Within DFT-HSE06, an O vacancy near the interface of monoclinic HfO2 with its (001) face on amorphous SiO2 (site 5.9 Å inside monoclinic HfO2, counted from interface 1, coordinated to 3 Hf) (remark: one site in one model; this method missed its lab check) is found to have an ε_opt(0→-1) above the m-HfO2 VBM of 6.09 eV, an E_rel (q: 0 → -1, after the vertical transition) of 0.67 eV, an ε_opt(-1→0) above the m-HfO2 VBM of 4.60 eV, an E_rel (q: -1 → 0, after the vertical transition) of 0.83 eV and a mass-weighted atomic displacement on charge capture or emission, ΔQ (0/-1) of 2.5 amu^½ Å.